Computed values

MoP [P-6m2], hydrogen in an interstitial position (H_i), energetically preferred site, H with 3 neighboring Mo | r²SCAN (remark: rough, from a coarse k-mesh) | relaxation volume: 2.4 Å³
Ti2N [P4_2/mnm], one C atom captured by the Ti monovacancy, carbon with 6 Ti and 1 N in its coordination shell | r²SCAN (remark: rough, from a coarse k-mesh) | relaxation volume: 0.5 Å³
Rh [Fm-3m], phosphorus substitutional (PRh) | r²SCAN | relaxation volume (216-site supercell): -1.9 Å³ | distance from the defect atom to the nearest Rh atom: 2.66 Å | Bader charge of the P defect atom: -0.10 e
4H-SiC, sulfur at the carbon position (SC), lowest-energy configuration for each charge state | HSE (remark: not checked against measurements) | relaxation volume (charge +2, Fermi level at the valence band top): 9.5 Å³ | relaxation volume (charge +2, Fermi level at the conduction band bottom): 10.3 Å³ | slope of the formation energy with tensile biaxial strain in the (001) plane (charge +2, Fermi level at the valence band top): -319 meV/% | slope of the formation energy with tensile strain under uniaxial stress along [100] (charge +2, Fermi level at the valence band top): -126 meV/%